Simulation summary

O_i in a-In-Ga-Zn-O (In:Ga:Zn = 5:1:6), at a site where it rests at charge 0 as a peroxide ion, with O bonded to In at 2.24 Å, In at 2.31 Å, Zn at 2.42 Å, and O bonded to In at 2.20 Å, In at 2.31 Å, In at 2.35 Å, Fermi level at the conduction band minimum, against ½O2 / DD-PBE0 (remark: a learned potential made the glass; not checked against measurements, and a related check on crystals missed; one site in one model) / defect formation energy E^f[X^q] for q = 0 0.21 eV / defect formation energy E^f[X^q] for q = -2 -1.64 eV